Calculated properties

- InGa5Sb6 (space group P1, no. 1), Cd-for-In substitution, 1 in every 4 substituted: DFT (r2SCAN) (remark: doubtful) ΔE_sub 0.48 eV
- Hf4NiGe4 (space group C2/m, no. 12), Zr-for-Hf substitution (14-fold site), 1 in every 12 substituted: optB88-vdW (remark: doubtful: it includes the strain energy of another functional's geometry) ΔE_sub -0.22 eV
- TiP-type ZrP, B-for-P substitution (site 1 of 2), 1 in every 16 substituted: TM (remark: doubtful: it includes the strain energy of another functional's geometry) ΔE_sub 1.66 eV
- GeGa4Se7 (space group Pc, no. 7), Sb-for-Se substitution (site 2 of 7), 1 in every 28 substituted: DFT (PBEsol) ΔE_sub 1.89 eV
- In4Ga3P6As (space group R3m, no. 160), B-for-Ga substitution (site 1 of 3), 1 in every 9 substituted: OFR2 (remark: doubtful: it includes the strain energy of another functional's geometry) ΔE_sub 1.91 eV
- hexagonal Ni3In, Cd-for-In substitution, 1 in every 6 substituted: SevenNet-0 (machine-learned potential) ΔE_sub 0.73 eV
- MgCoCrS4 (space group Imma, no. 74), Bi-for-S substitution (next to 2 Co, 1 Cr and 1 Mg), 1 in every 16 substituted: hybrid DFT (HSE06) ΔE_sub 2.99 eV
- Sc2Ru3Co (space group R-3m), Ni substituting for Co, 1 in 4: DFT (PBEsol) ΔE_sub -0.34 eV
- VCoNi3Si7 (space group Amm2), Sb substituting for Si (site 3 of 5), 1 in 14: r2SCAN+SOC ΔE_sub 1.90 eV
- B1 ScS, Co-for-Sc substitution, 1 in every 16 substituted: PET-OMat-S (machine-learned potential) ΔE_sub 2.19 eV
- AgCuZnGeTe4 (space group I-4), Pb substituting for Ag, 1 in 4: PET-MAD-S 1.6 (machine-learned potential) ΔE_sub 0.64 eV
- Mn3ZnC2 (space group P6_3/mmc, no. 194), Ni-for-Mn substitution (3-fold site), 1 in every 24 substituted: MACE-MPA-0 (machine-learned potential) ΔE_sub 0.53 eV